DFT results

| crystal | space group | case | method | remark | result | lab value |
|---|---|---|---|---|---|---|
| V₃Fe₃Co₂ | #115 | - | DFT-r2SCAN | doubtful | near-Fermi-level density of states (DOS, window half-width ≈ 0.2 eV) 0.381 states/eV per atom; spin polarization near EF 39.29 %; largest single-site spin moment (m_max) 2.769 Bohr magnetons | - |
| ZrNbN2 | I41/amd | +2% biaxial strain in the (001) plane | DFT (LDA) | - | strain along the (001) plane normal -0.717 % | - |
| CdS (cadmium sulfide) | #160 | - | DFT-PBE | - | calculated energy band gap 1.0 eV | CdS (wurtzite, zincblende): band gap 2.42 eV (300 K, direct) |
| ordered GaP₀.₅As₀.₅ | #156 | - | DFT (LDA) | - | D_calc 4.902 g cm⁻³; average nearest-neighbour interatomic distance 2.368 angstrom; unit-cell edge length a 3.874 angstrom; c-axis lattice parameter 19.18 angstrom; mean distance d_avg of the 4 nearest atoms from the Ga site 2.381 angstrom | - |